Calculated properties

Q: What does WC give for Fe6SiSnGe in #174?
A: The enthalpy of formation is -0.10 eV atom⁻¹.

Task: estimate the MACE-MPA-0 (machine-learned potential) result for WPd3 in #139.
Answer: enthalpy of formation -0.04 eV atom⁻¹